Computed values

Formula & Symmetry & Case & measured & Functional & Remark & Result \\
\hline
orthorhombic MoWRu4Ni4 & Amm2, no. 38 & - & - & r2SCAN & - & ΔHf 0.18 eV per atom \\
monoclinic MoW6Al & C2/m, no. 12 & - & - & r2SCAN+SOC & - & theoretical VBM–CBM gap 0.00 eV \\
BaPt3 & R-3m & - & - & PBEsol & - & lowest zone-center optical phonon frequency (negative if imaginary) 25.67 cm^-1 \\
triclinic Mg2CdHgTe2Se2 & P1, no. 1 & - & - & HSE06 & doubtful: it includes the strain energy of another functional's geometry & excess enthalpy over a mechanical mixture of I-4 Mg2CdHgTe4 and I-4 Mg2CdHgSe4 7.597 meV per atom \\
tetragonal PbO & - & iridium dopant on a lead site, 1 out of 16 & - & r2SCAN+rVV10 & doubtful: differences from other cells or methods may come from unequal k-meshes, smearings or other settings & maximum local spin moment 0.632 μ_B \\
Ni6Sb & P4/mmm & neutral Sb-on-Ni antisite (site 1 of 3), 28-atom cell & - & PBEsol+SOC & - & density of states within about 0.4 eV of the Fermi energy 1.354 states/eV per atom; net spin magnetic moment per cell 1.83 μ_B; maximum local spin moment 0.136 μ_B; maximum absolute m_orb over all atomic sites 0.010 μ_B \\
PbSn5Te6 & C2/m & (010) surface, 13.4 Å film & - & r2SCAN & - & VBM depth below vacuum 4.66 eV \\
orthorhombic MgZrSc5Sn & Amm2, no. 38 & - & - & HSE06 & - & theoretical VBM–CBM gap 0.00 eV \\
orthorhombic MgZn4O5(010) surface & Immm, no. 71 & 8.5 Å slab & Zn0.8Mg0.2O (alloy, wurtzite, P63mc): optical gap 3.75 eV (film, 300 K, nominal composition, Mg fraction 0.1725 by EDX, Tauc plot of absorption) & LDA & - & theoretical VBM–CBM gap 1.18 eV \\
monoclinic Zn6S5Te(100) surface & C2, no. 5 & 11.6 Å slab & - & LDA & - & theoretical lowest direct band-gap energy E_dir 1.720 eV \\
rhombohedral SrMg4AgZn2 & R-3m, no. 166 & - & - & HSE06 & - & density of states within about 0.4 eV of the Fermi energy 0.361 states/eV per atom \\
trigonal IrSn & P-3m1, no. 164 & yttrium dopant on an iridium site, 1 out of 18 & - & HSE06 & - & density of states within about 0.4 eV of the Fermi energy 0.324 states/eV per atom \\
trigonal PtPd2Te6 & P-3m1, no. 164 & - & - & optB88-vdW & - & density of states within about 0.4 eV of the Fermi energy 0.491 states/eV per atom \\
hexagonal ZrCuSn & P-6m2, no. 187 & - & - & r2SCAN+SOC & - & density of states within about 0.4 eV of the Fermi energy 0.419 states/eV per atom \\
hexagonal TaVGe & P-62m, no. 189 & - & - & r2SCAN & - & cell length a 6.789 Å; lattice constant c 3.462 Å; ρ 10.98 g cm⁻³; average nearest-neighbor distance 2.557 Å; mean separation ⟨d⟩ between germanium and its 6 closest neighbors 2.569 Å \\
tetragonal CaRh2GaSi & I4mm, no. 107 & aluminum dopant on a gallium site, 1 out of 5 & - & PBEsol & - & substitution energy -0.03 eV \\
rhombohedral Be2Zn3Se5(11-20) surface & R3m, no. 160 & 5.8 Å slab & - & HSE06 & - & VBM depth below vacuum 6.44 eV \\
orthorhombic Y2Sb(110) surface & Pnma, no. 62 & 7.6 Å slab & - & r2SCAN & - & specific surface energy 1.00 J m-2 \\
tetragonal ZrPtIn5 & P4/mmm, no. 123 & - & - & vdW-DF-cx & - & density of states within about 0.4 eV of the Fermi energy 0.478 states/eV per atom \\
tetragonal NbRhAu & I4mm, no. 107 & neutral vacancy on the niobium sublattice, 27 atoms per supercell, pure elements as reference & - & HSE06 & doubtful: it includes the strain energy of another functional's geometry & defect formation energy 2.27 eV \\
hexagonal YHBrI & P6_3mc, no. 186 & sheet, 1L nanosheet & - & HISS & - & theoretical lowest direct band-gap energy E_dir 4.856 eV \\
Ca2BiF & P21/c & (001) surface, 13.8 Å film & - & r2SCAN+SOC & - & VBM depth below vacuum 3.20 eV \\
orthorhombic MgW2O6 & Pmn2_1, no. 31 & sulfur dopant on an oxygen site (site 1 of 4), 1 out of 24 & - & vdW-DF-cx & - & density of states within about 0.4 eV of the Fermi energy 0.328 states/eV per atom \\
monoclinic HfSnSe2Te2(010) surface & C2/m, no. 12 & 7.7 Å slab & - & LDA & - & VBM depth below vacuum 5.38 eV \\
In4As3Sb & I-42m & neutral Sb vacancy, 32-atom cell, from the pure elements & - & MACE-MPA-0 (machine-learned potential) & - & defect formation energy 1.70 eV \\
tetragonal Na2SrCoO4(100) surface & I-4, no. 82 & 8.5 Å slab & - & r2SCAN & - & VBM depth below vacuum 5.18 eV \\
trigonal Hf2Zr2TaSe10 & P-3m1, no. 164 & neutral native hafnium interstitial, periodic cell with 45 atoms & - & r2SCAN+D3(BJ) & - & maximum atomic displacement in the host lattice 0.081 Å \\
trigonal SrSnTeO6 & P312, no. 149 & - & - & MACE-MPA-0+D3(BJ) (machine-learned potential) & - & volume per atom 14.9 Å³ per atom \\
trigonal InSiTe3 & P-31m, no. 162 & beryllium dopant on a tellurium site, 1 out of 18 & - & HSE06+SOC & - & theoretical largest gap near EF 0.504 eV; theoretical E_gap (HOMO-LUMO) 0.504 eV \\
cubic TiV2Mo(110) surface & F-43m, no. 216 & 8.6 Å slab & - & LDA & - & work function φ 4.89 eV \\
Ir2I5Br & Cm & - & - & r2SCAN+rVV10 & - & ρ 7.162 g cm⁻³; average nearest-neighbor distance 2.615 Å; cell length a 6.797 Å; b-axis lattice constant 11.61 Å; lattice constant c 6.803 Å; β angle of the conventional unit cell 108.4 degrees \\
orthorhombic Cs3H2F(001) surface & Immm, no. 71 & 6.5 Å slab & - & r2SCAN+D3(BJ)-ATM & - & specific surface energy 0.29 J m-2 \\